Calculated properties

When the gas-phase dissociative ionization e⁻ + RhCp(CO)(N2) → Rh(CO)(N2) + Cp⁺ + 2 e⁻ is calculated with ωB97M-V//ωB97X-D3(BJ) (remark: not checked against measurements), the 0 K thermochemical limit for the reaction is 11.38 eV.
We ran r2SCAN-D4//ωB97X-D3(BJ) on the gas-phase EI fragmentation pathway IrCl(PF3)2 + e⁻ → Ir(PF3)2 + Cl⁺ + 2e⁻ (remark: not checked against measurements) and found that its 0 K thermochemical limit for the reaction is 17.61 eV.
We ran PBE0-D3(BJ)//ωB97X-D3(BJ) on the gas-phase dissociative electron attachment e⁻ + SeH(NEtMe) → SeH + NEtMe⁻ (remark: not checked against measurements) and found that its 0 K thermochemical limit for the reaction is 1.44 eV.
We ran ωB97M-V//ωB97X-D3(BJ) on the SiF4⁺ + NH3 + 2e⁻ channel in electron ionization of gas-phase SiF4(NH3) (remark: not checked against measurements; unsure, as CCSD(T) disagrees) and found that its 0 K thermochemical limit for the reaction is 15.44 eV.
We ran CCSD(T)//ωB97X-D3(BJ) on the reaction GeF(NH2)3(g) + e⁻ → GeF(NH2)2(g) + NH2⁻(g) (remark: not checked against measurements) and found that its 0 K thermochemical limit for the reaction is 3.17 eV.
When electron-attachment-induced dissociation of gaseous TeCl into Cl⁻ and a neutral tellurium atom is calculated with CCSD(T)//ωB97X-D3(BJ) (remark: not checked against measurements), the 0 K thermochemical limit for the reaction is -0.96 eV.
When the gas-phase dissociative ionization e⁻ + AsH2(CF3) → AsH(CF3)⁺ (rearranged) + H + 2 e⁻ is calculated with B2GP-PLYP-D3(BJ)//ωB97X-D3(BJ) (remark: not checked against measurements), the 0 K thermochemical limit for the reaction is 11.82 eV.
When the gas-phase dissociative ionization e⁻ + SiCl(NH2)2 → SiCl(NH2)⁺ + NH2 + 2 e⁻ is calculated with ωB97M-V//ωB97X-D3(BJ) (remark: not checked against measurements), the 0 K thermochemical limit for the reaction is 11.38 eV.
We ran CCSD(T)//ωB97X-D3(BJ) on the gas-phase EI fragmentation pathway CFI2 + e⁻ → CFI + I⁺ + 2e⁻ (remark: not checked against measurements) and found that its 0 K thermochemical limit for the reaction is 11.60 eV.
We ran CCSD(T)//ωB97X-D3(BJ) on the electron-induced heterolytic cleavage HOCO → C(OH)⁺ + O⁻ in the gas phase (parent molecule: hydroxyformyl radical) (remark: not checked against measurements) and found that its 0 K thermochemical limit for the reaction is 13.06 eV.
We ran r2SCAN-D4//ωB97X-D3(BJ) on the gas-phase dissociative electron attachment e⁻ + Te(OMe)2 → Te(OMe) + OCH3⁻ (remark: not checked against measurements) and found that its 0 K thermochemical limit for the reaction is 0.78 eV.
We ran PBE0-D3(BJ)//ωB97X-D3(BJ) on the gas-phase dissociative electron attachment e⁻ + Se(OH)(OEt) → Se(OH) + OEt⁻ (remark: not checked against measurements) and found that its 0 K thermochemical limit for the reaction is 0.82 eV.
We ran ωB97M-V//ωB97X-D3(BJ) on the gas-phase dissociative ionization e⁻ + Rh(chd) → Rh⁺ + chd + 2 e⁻ (chd: 1,3-cyclohexadiene) (remark: not checked against measurements; unsure, as CCSD(T) disagrees; an atom's spin-orbit lowering may be too small) and found that its 0 K thermochemical limit for the reaction is 9.10 eV.
We ran B2GP-PLYP-D3(BJ)//ωB97X-D3(BJ) on the electron-attachment-induced fragmentation of vapor-phase SiCl2I into SiCl2⁻ and neutral I (remark: not checked against measurements) and found that its 0 K thermochemical limit for the reaction is 0.28 eV.
We ran CCSD(T)//ωB97X-D3(BJ) on the gas-phase dissociative ionization e⁻ + AlH2(SiH3) → AlH(SiH3) + H⁺ + 2 e⁻ (remark: not checked against measurements) and found that its 0 K thermochemical limit for the reaction is 17.11 eV.
We ran ωB97M-V//ωB97X-D3(BJ) on the gas-phase dissociative electron attachment e⁻ + GeCl2(NEtMe) → GeCl2⁻ + NEtMe (remark: not checked against measurements) and found that its 0 K thermochemical limit for the reaction is -0.30 eV.